Simulation summary

When Ta2Nb2AsP3 (space group Pmm2) is calculated with r2SCAN meta-GGA, the enthalpy of formation is -0.97 eV/atom.
We ran GGA-PBEsol on ordered Sn1.5SiGe0.5C2 (space group P1, no. 1) (remark: doubtful: it includes the strain energy of another functional's geometry) and found that its enthalpy of formation is 0.47 eV/atom.
We ran PET-OMat-S (machine-learned potential) on Fe3Co (space group Pmma) and found that its enthalpy of formation is -0.04 eV/atom.
When a sheet of InSb3Se4Te2 is calculated with SCAN (remark: doubtful: it includes the strain energy of another functional's geometry), the enthalpy of formation is -0.22 eV/atom.
When WSSe (space group Cm) is calculated with PBE+D3(BJ), the enthalpy of formation is -0.76 eV/atom.
We ran GGA-PBE on BaIn2O5Sr (space group Cm, no. 8) and found that its enthalpy of formation is -2.07 eV/atom.
When In2SeTe3Zn (space group Cm, no. 8) is calculated with PET-OMat-S (machine-learned potential), the enthalpy of formation is -0.44 eV/atom.
When SeTeZr (space group P3m1, no. 156) is calculated with PBE+D3(BJ), the enthalpy of formation is -1.11 eV/atom.
When antimony(III) bromide (SbBr3) (space group C2/m, no. 12) is calculated with PBE+D3(BJ), the enthalpy of formation is -0.83 eV/atom. In experiments on SbBr3 (P212121), the formation enthalpy is -260 kJ/mol (298 K).
We ran GGA-PBEsol on C3Ge2Si5 (space group Cm, no. 8) and found that its enthalpy of formation is 0.19 eV/atom.
When Na2TaNbS6 (space group R3) is calculated with optB88-vdW, the enthalpy of formation is -1.15 eV/atom.
When SnSi6C7 (space group R3m) is calculated with GGA-PBEsol, the enthalpy of formation is -0.04 eV/atom.